Simulation summary

ZrMoN2 [C2/m], +1.6% biaxial strain in the (001) plane | r2SCAN (remark: doubtful: the average over energy may be far from the value at the Fermi level itself, and can even change the other way) | N(E) within ~0.4 eV of EF: 0.355 states/eV per atom
copper iron selenide (CuFe2Se4) [Fd-3m, cubic] | r2SCAN | N(E) within ~0.4 eV of EF: 0.562 states/eV per atom | spin polarization ratio near the Fermi energy: -60.74 % | highest spin magnetic moment among all atomic sites: 1.455 μB
Chevrel-phase LiMo6Se8, -4.5% biaxial (0001) strain at constant perpendicular cell length | PBEsol | N(E) within ~0.4 eV of EF: 0.485 states/eV per atom | strain energy per atom: 37.23 meV/atom | avg. in-plane stress (+ = tension): -7.709 GPa
SnSi5C4Ge2 [P3m1] | PBE | N(E) within ~0.4 eV of EF: 0.156 states/eV per atom